Computed values

r2SCAN run on amorphous In2O3, In atom (bonded to 6 O; 3.62 Å from the defect) at an O vacancy holding two H (charge +2; as one H on metal and a hydroxyl; the missing O was bonded to 4 In; nearest metals In at 2.0 Å, In at 2.1 Å, In at 2.7 Å, In at 2.8 Å and In at 3.8 Å) (remark: not checked against measurements; a learned potential made the glass; without the cell's charged background, about 0.2 eV higher per unit of positive charge; with the core hole its sign may differ) finished: initial-state chemical shift of the In 1s binding energy from its mean in the defect-free film = 0.00 eV, change in the atom's initial-state In 1s binding energy on introducing the defect = 0.07 eV
r2SCAN run on InGaZnO4 in a low-density amorphous state at 5.24 g/cm³, In atom (with a share of the trapped electrons; neighbours O at 2.11, 2.15 and 2.17 Å; nearest metal Ga at 2.61 Å; 3.44 Å from the defect) at an O vacancy holding one H (charge -1; as H on metal; the missing O was bonded to 2 Ga and 1 Zn; nearest metals Ga at 1.7 Å, Ga at 1.8 Å, Zn at 3.1 Å, Zn at 3.3 Å and In at 3.4 Å) (remark: not checked against measurements; a learned potential made the glass; metals trap two of the electrons, and in HSE06 such forms are almost never as stable as charge +1; without the cell's charged background, about 0.2 eV higher per unit of positive charge; with the core hole its sign may differ) finished: initial-state chemical shift of the In 1s binding energy from its mean in the defect-free film = 0.34 eV, change in the atom's initial-state In 1s binding energy on introducing the defect = -0.22 eV
r2SCAN run on amorphous In-Ga-Zn oxide (In:Ga:Zn = 3:1:1), In atom (bonded to 6 O; 3.75 Å from the defect) at an O vacancy holding two H (charge 0; as two H on metals; the missing O was bonded to 1 In and 3 Zn; nearest metals Zn at 1.9 Å, Zn at 2.1 Å, In at 2.1 Å, Zn at 2.8 Å and Zn at 3.3 Å) (remark: not checked against measurements; a learned potential made the glass; with the core hole its sign may differ) finished: initial-state chemical shift of the In 1s binding energy from its mean in the defect-free film = -0.34 eV, change in the atom's initial-state In 1s binding energy on introducing the defect = -0.10 eV
r2SCAN run on amorphous In-Zn mixed oxide with a molar In-to-Zn ratio of 5:1, In atom (bonded to 4 O; 3.02 Å from the defect) at an O vacancy (charge +2; the missing O was bonded to 3 In and 1 Zn; nearest metals Zn at 2.5 Å, In at 2.6 Å, In at 2.7 Å, In at 2.7 Å and In at 3.0 Å) (remark: not checked against measurements; a learned potential made the glass; without the cell's charged background, about 0.2 eV higher per unit of positive charge; with the core hole its sign may differ) finished: initial-state chemical shift of the In 1s binding energy from its mean in the defect-free film = 0.49 eV, change in the atom's initial-state In 1s binding energy on introducing the defect = 0.34 eV
r2SCAN run on amorphous InGaZnO_x (In/Ga/Zn molar ratio 10/1/1), In atom (neighbours O at 2.10, 2.11, 2.15, 2.27 and 2.34 Å; H at 1.89 Å; nearest metal Zn at 2.93 Å; 1.89 Å from the defect) at interstitial H (charge -1; as H on metal; nearest metals In at 1.9 Å, In at 1.9 Å, In at 2.4 Å, Zn at 2.7 Å and In at 3.0 Å) (remark: not checked against measurements; a learned potential made the glass; usually not the lowest form at this charge; without the cell's charged background, about 0.2 eV higher per unit of positive charge; with the core hole its sign may differ) finished: initial-state chemical shift of the In 1s binding energy from its mean in the defect-free film = -0.32 eV, change in the atom's initial-state In 1s binding energy on introducing the defect = -0.12 eV
r2SCAN run on amorphous InGaZnO_x (In/Ga/Zn molar ratio 2/1/1), In atom (neighbours O at 2.03, 2.04 and 2.09 Å; H at 1.75 Å; nearest metal Zn at 3.21 Å; 1.75 Å from the defect) at interstitial H (charge -1; as H on metal; nearest metals In at 1.7 Å, In at 2.1 Å, Zn at 2.5 Å, In at 3.2 Å and In at 3.4 Å) (remark: not checked against measurements; a learned potential made the glass; usually not the lowest form at this charge; includes a lasting rearrangement of the glass; without the cell's charged background, about 0.2 eV higher per unit of positive charge; with the core hole its sign may differ) finished: initial-state chemical shift of the In 1s binding energy from its mean in the defect-free film = 0.26 eV, change in the atom's initial-state In 1s binding energy on introducing the defect = 0.04 eV
r2SCAN run on amorphous In-Ga-Zn oxide (In:Ga:Zn = 4:1:1), In atom (bonded to 5 O; 2.98 Å from the defect) at interstitial H (charge +1; as a hydroxyl; nearest metals In at 2.7 Å, Ga at 2.7 Å, In at 2.7 Å, In at 2.8 Å and In at 2.9 Å) (remark: not checked against measurements; a learned potential made the glass; without the cell's charged background, about 0.2 eV higher per unit of positive charge; with the core hole its sign may differ) finished: initial-state chemical shift of the In 1s binding energy from its mean in the defect-free film = 0.24 eV, change in the atom's initial-state In 1s binding energy on introducing the defect = 0.04 eV
r2SCAN run on amorphous InGaZnO_x (In/Ga/Zn molar ratio 1/2/1), In atom (bonded to 6 O; 3.46 Å from the defect) at an O vacancy holding one H (charge +1; as H on metal; the missing O was bonded to 1 Ga and 3 Zn; nearest metals Zn at 1.7 Å, Zn at 1.9 Å, Zn at 2.1 Å, Ga at 2.7 Å and In at 3.5 Å) (remark: not checked against measurements; a learned potential made the glass; without the cell's charged background, about 0.2 eV higher per unit of positive charge; with the core hole its sign may differ) finished: initial-state chemical shift of the In 1s binding energy from its mean in the defect-free film = -0.47 eV, change in the atom's initial-state In 1s binding energy on introducing the defect = 0.05 eV
r2SCAN run on amorphous In-Ga-Zn oxide (In:Ga:Zn = 2:1:2), In atom (bonded to 4 O; to 5 O without the defect; 2.22 Å from the defect) at an O vacancy (charge 0; the missing O was bonded to 1 In, 1 Ga and 1 Zn; nearest metals Ga at 1.5 Å, Zn at 1.6 Å, In at 2.2 Å, Zn at 3.3 Å and Zn at 3.4 Å) (remark: not checked against measurements; a learned potential made the glass; with the core hole its sign may differ) finished: initial-state chemical shift of the In 1s binding energy from its mean in the defect-free film = 0.29 eV, change in the atom's initial-state In 1s binding energy on introducing the defect = 0.48 eV
r2SCAN run on amorphous In-Zn mixed oxide with a molar In-to-Zn ratio of 1:1, In atom (bonded to 6 O; 2.67 Å from the defect) at interstitial H (charge -1; as a hydroxyl; nearest metals In at 2.3 Å, In at 2.7 Å, Zn at 2.8 Å, In at 2.8 Å and Zn at 3.0 Å) (remark: not checked against measurements; a learned potential made the glass; it may ionize in a larger cell; metals trap two of the electrons, and in HSE06 such forms are almost never as stable as charge +1; includes a lasting rearrangement of the glass; without the cell's charged background, about 0.2 eV higher per unit of positive charge; with the core hole its sign may differ) finished: initial-state chemical shift of the In 1s binding energy from its mean in the defect-free film = 0.18 eV, change in the atom's initial-state In 1s binding energy on introducing the defect = 0.07 eV
r2SCAN run on amorphous InGaZnO_x (In/Ga/Zn molar ratio 4/2/3), In atom (bonded to 5 O; 3.83 Å from the defect) at an O vacancy holding one H (charge +1; as H on metal; the missing O was bonded to 3 In; nearest metals In at 2.0 Å, In at 2.5 Å, Zn at 2.8 Å, In at 2.9 Å and In at 3.3 Å) (remark: not checked against measurements; a learned potential made the glass; without the cell's charged background, about 0.2 eV higher per unit of positive charge; with the core hole its sign may differ) finished: initial-state chemical shift of the In 1s binding energy from its mean in the defect-free film = 0.16 eV, change in the atom's initial-state In 1s binding energy on introducing the defect = -0.06 eV
r2SCAN run on amorphous In-Ga-Zn oxide (In:Ga:Zn = 3:1:2), In atom (bonded to 5 O; 3.17 Å from the defect) at an O vacancy (charge +2; the missing O was bonded to 2 In and 2 Zn; nearest metals Zn at 2.1 Å, In at 2.4 Å, In at 2.5 Å, Zn at 2.5 Å and In at 3.2 Å) (remark: not checked against measurements; a learned potential made the glass; without the cell's charged background, about 0.2 eV higher per unit of positive charge; with the core hole its sign may differ) finished: initial-state chemical shift of the In 1s binding energy from its mean in the defect-free film = 0.48 eV, change in the atom's initial-state In 1s binding energy on introducing the defect = 0.23 eV
r2SCAN run on amorphous In-Zn mixed oxide with a molar In-to-Zn ratio of 1:3, In atom (bonded to 5 O; 3.83 Å from the defect) at an O vacancy holding one H (charge +1; as H on metal; the missing O was bonded to 2 In and 2 Zn; nearest metals In at 2.1 Å, Zn at 2.2 Å, In at 2.5 Å, Zn at 2.7 Å and Zn at 2.7 Å) (remark: not checked against measurements; a learned potential made the glass; without the cell's charged background, about 0.2 eV higher per unit of positive charge; with the core hole its sign may differ) finished: initial-state chemical shift of the In 1s binding energy from its mean in the defect-free film = 0.17 eV, change in the atom's initial-state In 1s binding energy on introducing the defect = 0.06 eV
r2SCAN run on amorphous InGaZnO_x (In/Ga/Zn molar ratio 5/1/6), In atom (with a share of the trapped electrons; neighbours O at 2.10, 2.11, 2.23 and 2.25 Å; nearest metal In at 2.88 Å; 2.35 Å from the defect) at an O vacancy holding one H (charge -1; as H on metal; the missing O was bonded to 3 In; nearest metals In at 1.9 Å, In at 2.2 Å, In at 2.4 Å, In at 2.5 Å and Ga at 3.6 Å) (remark: not checked against measurements; a learned potential made the glass; it may ionize in a larger cell; metals trap two of the electrons, and in HSE06 such forms are almost never as stable as charge +1; includes a lasting rearrangement of the glass; without the cell's charged background, about 0.2 eV higher per unit of positive charge; with the core hole its sign may differ) finished: initial-state chemical shift of the In 1s binding energy from its mean in the defect-free film = 0.40 eV, change in the atom's initial-state In 1s binding energy on introducing the defect = 0.10 eV
r2SCAN run on amorphous InGaZnO_x (In/Ga/Zn molar ratio 1/1/4), In atom (bonded to 5 O; to 6 O without the defect; 2.69 Å from the defect) at interstitial H (charge -1; as a hydroxyl; nearest metals Zn at 2.2 Å, Zn at 2.7 Å, In at 2.7 Å, Zn at 2.7 Å and Zn at 2.8 Å) (remark: not checked against measurements; a learned potential made the glass; it may ionize in a larger cell; metals trap two of the electrons, and in HSE06 such forms are almost never as stable as charge +1; without the cell's charged background, about 0.2 eV higher per unit of positive charge; with the core hole its sign may differ) finished: initial-state chemical shift of the In 1s binding energy from its mean in the defect-free film = 0.00 eV, change in the atom's initial-state In 1s binding energy on introducing the defect = -0.27 eV